Ru [P63/mmc], Br trapped at a vacancy, vacancies in equilibrium, under 1 bar each of HBr and H2, if no compound forms by r2SCAN meta-GGA (remark: not checked against measurements) → log10 of the equilibrium concentration of dissolved Br in atoms per host atom at 100 °C -66.7, log10 of the equilibrium concentration of dissolved Br in atoms per host atom at 400 °C -38.8, log10 of the equilibrium concentration of dissolved Br in atoms per host atom at 800 °C -25.8
Ir [Fm-3m], interstitial Br, at 1 bar Br2, assuming no compound formation by RPBE on rescaled r2SCAN geometries (remark: not checked against measurements; the small cell strains the interstitial, raising its energy) → log10 of the equilibrium concentration of dissolved Br in atoms per host atom at 100 °C -150.9, log10 of the equilibrium concentration of dissolved Br in atoms per host atom at 400 °C -86.0, log10 of the equilibrium concentration of dissolved Br in atoms per host atom at 800 °C -55.9